{"compound": "ordered ZnSe₀.₈S₀.₂", "space_group": "R3m, no. 160", "method": "r2SCAN meta-GGA", "Pugh ratio (K/G)": 2.18, "longitudinal acoustic velocity [km/s]": 4.63, "transverse sound velocity [km/s]": 2.47, "average acoustic velocity [km/s]": 2.76, "θ_Debye [K]": 293, "minimal lattice thermal conductivity (k_min) [W/(m K)]": 0.68}